Computed values

Sn5Co2La4 (20-1) surface (#12); r²SCAN; adsorption energy of intact H2O (r²SCAN) -0.95 eV
orthorhombic Ag2Se (101) surface; r²SCAN; adsorption energy of intact H2O (r²SCAN) -0.50 eV
Bi2Zr3Te (010) surface (#63); r²SCAN; adsorption energy of intact H2O (r²SCAN) -1.33 eV
Zr4YN4 (310) surface (#87); r²SCAN; adsorption energy of intact H2O (r²SCAN) -0.67 eV